gas-phase negative ion formation via e⁻ + AsHBr₂ → AsHBr⁻ + Br by PBE0-D3(BJ)//ωB97X-D3(BJ) (remark: not checked against measurements) → reaction threshold energy from thermochemistry at 0 K 1.10 eV
the gas-phase dissociative electron attachment e⁻ + Sc(SiH3)Cl2 → Sc(SiH3)Cl⁻ + Cl by r2SCAN-D4//ωB97X-D3(BJ) (remark: not checked against measurements) → reaction threshold energy from thermochemistry at 0 K 3.86 eV